Computed values

Formula, Space group, Theory, Calculated band gap [eV]
Al2SnI2Br4, P1, GW (G₀W₀@PBEsol), 3.7